Simulation summary

According to r2SCAN+U, with Ce³⁺ and U = 5 eV, quadruple perovskite CeCu₃Mn₄O₁₂ (U: 5, valence: 3) has a position of the highest occupied 4f level (r2SCAN+U) of -0.8 eV and a lowest empty 4f level in r2SCAN+U of 5.1 eV. At the r2SCAN+U, with Gd³⁺ and U = 5 eV level, Gd2Y3P4 [P-3m1] (U: 5, valence: 3) shows a position of the highest occupied 4f level (r2SCAN+U) of -8.2 eV and a lowest empty 4f level in r2SCAN+U of 3.6 eV. At the r2SCAN+U, with Sm³⁺ and U = 9 eV level, SmBiTe (samarium bismuth telluride) [P4/nmm] (U: 9, valence: 3) shows a position of the highest occupied 4f level (r2SCAN+U) of -8.7 eV and a lowest empty 4f level in r2SCAN+U of 1.4 eV. According to r2SCAN+U, with Eu³⁺ and U = 5 eV, EuZnGaO4 [R3m] (U: 5, valence: 3) has a position of the highest occupied 4f level (r2SCAN+U) of -3.4 eV and a lowest empty 4f level in r2SCAN+U of 2.4 eV.